Simulation summary

a (10-10)-oriented NiPtCo2Fe2 surface [No. 164] (film thickness 14.0 Å) was studied in GGA-PBEsol, where its net moment equals 1.65 μB/atom.
Within GGA-PBEsol, Sc4ZrCu5 [P4/mmm] (remark: without LO-TO splitting) is found to have a top optical phonon of 242 cm-1.
The (110) surface of Be2SeTe [I-42d] (5.7 Å film) was studied in HSE06, where its ionization energy equals 6.23 eV.
Co substituting for Ni (Co_Ni) in NiGdSb [No. 216] (substitution level 1/8) was studied in GGA-PBEsol, where its substitution energy equals 0.90 eV.
Fe3In4 [C2/m] was studied in HSE06, where its theoretical band gap equals 0.00 eV.
Within GGA-PBEsol, a (010)-oriented InHg2AgS4 surface [No. 8] (film thickness 4.1 Å) is found to have an electron affinity of 4.06 eV.
Within GGA-PBEsol, a (101)-oriented RhMo2Ta3 surface [No. 123] (film thickness 9.1 Å) is found to have a work function of 3.71 eV.
Within r²SCAN, Si substituting for C (Si_C) (site 2 of 2) in Hf5C3Sn2 [No. 12] (substitution level 1/9) is found to have a substitution energy of 2.85 eV.
a (10-10)-oriented GaRhZr surface [No. 189] (film thickness 6.2 Å) was studied in r²SCAN, where its density of states within about 0.2 eV of the Fermi level equals 0.986 states/eV per atom.
Within LDA, In3Rh2Hf3 [No. 157] is found to have a density of states within about 0.4 eV of the Fermi level of 0.475 states/eV per atom.
The (11-20) surface of MnIr3 [P-6m2] (6.7 Å film) was studied in r²SCAN (remark: doubtful: it includes the strain energy of another functional's geometry), where its surface energy equals 2.40 J/m2.
Within optB88-vdW, Mo5Ge3 [C2/c] is found to have a density of states within about 0.4 eV of the Fermi level of 0.692 states/eV per atom.
Ga2ZnCuLa [No. 119] was studied in BEEF-vdW (remark: doubtful: it includes the strain energy of another functional's geometry), where its energy of formation equals -0.46 eV/atom.
Within GGA-PBEsol, a neutral Np-on-Na antisite (Np_Na) in NpNa4O5 [No. 87] (30 atoms per supercell) is found to have a net spin moment of the cell of 9 μB.
Within SevenNet-l3i5 (machine-learned potential), PdCoY4 [No. 15] is found to have an energy of formation of -0.39 eV/atom.
A neutral Pd-on-Se antisite in Pd3Se2 [R32] (45-atom cell, Pd-rich) was studied in r²SCAN+SOC (remark: doubtful: it includes the strain energy of another functional's geometry), where its defect formation energy equals 1.89 eV.
Ge substituting for O (Ge_O) in delafossite copper indium oxide [No. 166] (substitution level 1/26) was studied in GGA-PBEsol, where its net spin moment of the cell equals 2 μB and its largest spin moment on one atom equals 0.234 μB.
A neutral N vacancy in ScZr4N [P-1] (36-atom cell, from the pure elements) was studied in PET-OMAD-S (machine-learned potential), where its defect formation energy equals 4.30 eV.
A neutral O interstitial (O_i) in Al8NP7 [No. 115] (64 atoms per supercell) was studied in GW (G₀W₀@r²SCAN), where its theoretical widest gap near the Fermi level equals 1.817 eV and its theoretical gap between filled and empty levels equals 1.817 eV.
a (110)-oriented Ni3Co surface [No. 123] (film thickness 6.9 Å) was studied in optPBE-vdW, where its work function equals 5.04 eV.
Within HISS, AlZr3C2 MAX phase [No. 194] is found to have a density of states within about 0.4 eV of the Fermi level of 0.205 states/eV per atom.
Within optPBE-vdW, NiTbMg [No. 63] (remark: doubtful: it includes the strain energy of another functional's geometry) is found to have an energy of formation of -0.30 eV/atom.
In8AuPd6 [No. 148] was studied in rev-vdW-DF2 (remark: doubtful: it includes the strain energy of another functional's geometry), where its energy of formation equals -0.38 eV/atom.
Within PET-OMat-S (machine-learned potential), NbTaV2O8 [No. 71] (remark: without LO-TO splitting) is found to have a top optical phonon of 763 cm-1.
Ca substituting for La (15-fold site) in La4Pd2Sn5 [C2/m] (1 in 12) was studied in r²SCAN, where its density of states within about 0.4 eV of the Fermi level equals 0.476 states/eV per atom.
Within GGA-PBEsol, a (110)-oriented film of AgPdSr2 (thickness ~13 Å, Li replacing the outermost Ag atoms) (remark: doubtful) is found to have a density of states within about 0.2 eV of the Fermi level of 0.577 states/eV per atom.
a (110)-oriented NiPt5Co4 surface [No. 123] (film thickness 7.5 Å) was studied in HSE06 (remark: doubtful: the cells may be in different spin or electronic states, so their differences needn't come from the stated change), where its work function equals 4.80 eV.
Within mBJ, a neutral F vacancy (site 1 of 2) in post-perovskite NaZnF3 [Cmcm] (30-atom cell) is found to have a largest spin moment on one atom of 0.109 μB.
A neutral Zr-on-Mo antisite (Zr_Mo) in In3MoZr4 [No. 123] (32 atoms per supercell) was studied in LDA, where its density of states within about 0.4 eV of the Fermi level equals 0.720 states/eV per atom.
Within r²SCAN+rVV10, Si substituting for As (Si_As) in MgCaK2As2 [No. 115] (substitution level 1/8) is found to have a substitution energy of 2.83 eV.
Within GGA-PBEsol, Ir substituting for Nb (Ir_Nb) (site 1 of 3) in Nb5Si3 (pentaniobium trisilicide) [No. 69] (substitution level 1/20) is found to have a substitution energy of 0.33 eV.
Within PET-OMAD-S (machine-learned potential), Ru substituting for Ge (Ru_Ge) in A15 V3Ge [No. 223] (substitution level 1/8) is found to have a substitution energy of 0.51 eV.